Calculated properties

r²SCAN with spin–orbit coupling predicts that orthorhombic Ag2ZnGeS4 in Pmn21, orthorhombic (remark: The undoped crystal's own electrons and holes change the coefficient by 10 μV/K or more up to 10¹⁸ per cm³ at 900 K, and the second set's often at heavier doping and lower temperature too. Those values hang on the gap, and on giving electrons and holes the same relaxation time. r2SCAN usually makes a gap too narrow. HSE06 gives these bands a gap of 1.89 eV) has a ratio of electrical conductivity to relaxation time at 900 K without doping of 0.0042 ×10¹⁸ per Ω m s.

r²SCAN with spin–orbit coupling gives KNaMoO2F4 in P4/nmm (remark: The holes are so heavy that they may hop rather than move in bands, which the calculation assumes) a σ_a/τ (undoped, 900 K) of 2.4e-05 ×10¹⁸ per Ω m s and a relaxation-time-normalized electrical conductivity of the undoped crystal parallel to the c axis at 900 K of 5.9e-05 ×10¹⁸ per Ω m s.

r²SCAN with spin–orbit coupling gives BiGaRh2S6 in P21/m (remark: The undoped crystal's own electrons and holes change the coefficient by 10 μV/K or more up to 10¹⁸ per cm³ at 600 K and up to 10¹⁹ at 900 K, and the second set's often at heavier doping and lower temperature too. Those values hang on the gap, and on giving electrons and holes the same relaxation time. r2SCAN usually makes a gap too narrow. HSE06 gives these bands a gap of 1.55 eV) an electrical conductivity per relaxation time σ/τ of the undoped material in its most conductive direction at 600 K of 0.0042 ×10¹⁸ per Ω m s, an electrical conductivity per relaxation time σ/τ of the undoped material in its most conductive direction at 900 K of 0.093 ×10¹⁸ per Ω m s, a σ_2/τ (undoped, 600 K) of 0.0039 ×10¹⁸ per Ω m s, a σ_2/τ (undoped, 900 K) of 0.074 ×10¹⁸ per Ω m s, a σ_3/τ (undoped, 600 K) of 0.0013 ×10¹⁸ per Ω m s and a σ_3/τ (undoped, 900 K) of 0.030 ×10¹⁸ per Ω m s.

HSE06 with spin–orbit coupling gives cubic perovskite CsSnBr3 a ratio of electrical conductivity to relaxation time at room temperature without doping of 0.00055 ×10¹⁸ per Ω m s, a ratio of electrical conductivity to relaxation time at 600 K without doping of 0.039 ×10¹⁸ per Ω m s and a ratio of electrical conductivity to relaxation time at 900 K without doping of 0.22 ×10¹⁸ per Ω m s.